DFT results

[DFT (PBE)] NbWS4, neutral Nb vacancy in a sheet, 36-atom cell, from the pure elements: formation energy E_f = 6.89 eV
[r2SCAN meta-GGA] orthorhombic Ti₄CN (No. 65), neutral C vacancy, 24-atom cell, μ_i = μ_i(pure element) (remark: doubtful: it includes the strain energy of another functional's geometry): formation energy E_f = 2.59 eV
[DFT (PBEsol)] orthorhombic NbTi₃Si₄ (No. 47), neutral Si vacancy (site 2 of 2), 32-atom supercell, -1.2% in-plane biaxial strain, (001)-oriented in the ordered crystal's frame, pure-element reservoirs: formation energy E_f = 2.25 eV
[DFT-LDA] hexagonal Ba₄Ta₂O₉ (No. 176), neutral Ba vacancy (site 2 of 3), 30-atom cell, μ_i = μ_i(pure element) (remark: doubtful: it includes the strain energy of another functional's geometry): formation energy E_f = 8.82 eV
[DFT (PBE)] SnSi4C5 (P3m1), neutral C vacancy (site 4 of 5), 30-atom cell, from the pure elements: formation energy E_f = 4.29 eV
[DFT (PBE)] orthorhombic ordered Hf₀.₂₅Zr₀.₇₅O₂ (No. 25), neutral O vacancy (site 3 of 6), 24-atom cell, μ_i = μ_i(pure element) (remark: doubtful: it includes the strain energy of another functional's geometry): formation energy E_f = 5.74 eV
[DFT (PBEsol)] rhombohedral Au₃Ag (No. 166), neutral Ag vacancy, Au-rich environment, 32 atoms per supercell: formation energy E_f = 0.77 eV
[PBEsol+D3] monoclinic InGa₄AlN₆ (No. 8), neutral N interstitial, 36-atom cell, μ_i = μ_i(pure element) (remark: doubtful: it includes the strain energy of another functional's geometry): formation energy E_f = 3.35 eV
[PET-OMAD-S (machine-learned potential)] tetragonal NaLiSc₂Te₄ (No. 123), neutral Li vacancy, 32-atom cell, μ_i = μ_i(pure element): formation energy E_f = 2.22 eV
[rSCAN] hexagonal ZrSeTe (No. 187), neutral Te antisite on the Se site, 24-atom cell, μ_i = μ_i(pure element) (remark: doubtful: it includes the strain energy of another functional's geometry): formation energy E_f = 0.83 eV
[SevenNet-0 (machine-learned potential)] Nb₂CAs MAX phase, neutral As interstitial, 32-atom cell, μ_i = μ_i(pure element): formation energy E_f = 3.93 eV
[SevenNet-l3i5 (machine-learned potential)] trigonal Cd₃S₂Te (No. 156), neutral Cd vacancy (next to 1 S and 3 Te), 24-atom supercell, -3% in-plane biaxial strain, (0001)-oriented in the ordered crystal's frame, pure-element reservoirs: formation energy E_f = 0.80 eV
[DFT (PBEsol)] tetragonal NbP (niobium phosphide) (No. 109), neutral H at an interstitial site, P-rich environment, 36 atoms per supercell: formation energy E_f = -0.32 eV
[DFT (PBE)] 2H-GaCuO2 (P63/mmc), neutral H interstitial, 32-atom cell, from the pure elements: formation energy E_f = 0.83 eV
[PET-MAD-S 1.6 (machine-learned potential)] Ta2Si (I4/mcm), neutral Ta-on-Si antisite, 24-atom cell, Ta-rich: formation energy E_f = 2.24 eV
[vdW-DF] cubic SrIrP (No. 198), neutral Ir vacancy, 24-atom cell, μ_i = μ_i(pure element) (remark: doubtful: it includes the strain energy of another functional's geometry): formation energy E_f = 1.46 eV
[DFT (PBEsol)] orthorhombic Ga₃AlN₂As₂ (No. 35), neutral Ga vacancy (site 2 of 2), 32-atom cell, μ_i = μ_i(pure element): formation energy E_f = 1.20 eV
[r2SCAN meta-GGA] half-Heusler TaFeSb (No. 216), neutral Sb antisite on the Fe site, 24-atom cell, μ_i = μ_i(pure element): formation energy E_f = 8.73 eV
[WC] trigonal ordered Mg₀.₂₅Zn₀.₇₅S (No. 156), neutral Cu at an interstitial site, 32-atom cell, μ_i = μ_i(pure element) (remark: doubtful: it includes the strain energy of another functional's geometry): formation energy E_f = 2.47 eV
[r2SCAN meta-GGA] monoclinic GeSi₂N₄ (No. 11), neutral Si antisite on the Ge site, 28-atom cell, μ_i = μ_i(pure element) (remark: doubtful: it includes the strain energy of another functional's geometry): formation energy E_f = -2.38 eV
[DFT-LDA] TiNbAlC (P-3m1), neutral H interstitial, 32-atom cell, from the pure elements: formation energy E_f = -0.28 eV
[PBE+D3(BJ)] 2H-tungsten diselenide (No. 194), neutral Se vacancy, W-rich environment, 24 atoms per supercell: formation energy E_f = 2.38 eV
[DFT (PBEsol)] spinel nickel germanate, neutral H at an interstitial site, 28-atom cell, μ_i = μ_i(pure element): formation energy E_f = 0.99 eV
[DFT (PBEsol)] PbSi2C3 (P63mc), neutral C vacancy (next to 4 Si), 36-atom cell, from the pure elements: formation energy E_f = 3.34 eV
[DFT (PBEsol)] Si4GeC3 (P-43m), neutral C vacancy, 32-atom cell, from the pure elements: formation energy E_f = -1.09 eV
[DFT (PBE)] Mg2ZnO3 (P-1), neutral Mg vacancy (site 1 of 2), 24-atom cell, from the pure elements (remark: doubtful: it includes the strain energy of another functional's geometry): formation energy E_f = 7.55 eV
[MACE-MPA-0 (machine-learned potential)] tetragonal NaCuO (No. 139), neutral Cu vacancy, 36-atom cell, μ_i = μ_i(pure element): formation energy E_f = 0.69 eV
[r2SCAN meta-GGA] GaAl3As3Sb (R3m), neutral As-on-Ga antisite, 32-atom cell, from the pure elements: formation energy E_f = 1.89 eV
[DFT (PBEsol)] GaAl5Sb6 (Pm), neutral Sb vacancy (site 6 of 6), 24-atom cell, from the pure elements: formation energy E_f = 3.21 eV
[MACE-MPA-0 (machine-learned potential)] CdCl₂ (cadmium chloride), neutral Cd vacancy in a sheet, +0.8% in-plane biaxial strain, 36-atom supercell, Cl-rich conditions: formation energy E_f = -0.74 eV
[DFT (PBE)] tetragonal Zr₄CoAu (No. 97), neutral Zr antisite on the Co site, 24-atom cell, μ_i = μ_i(pure element): formation energy E_f = 1.38 eV
[rev-vdW-DF2] hexagonal WMoSe₂Te₂ (No. 187), neutral H at an interstitial site, 24-atom cell, μ_i = μ_i(pure element): formation energy E_f = 0.46 eV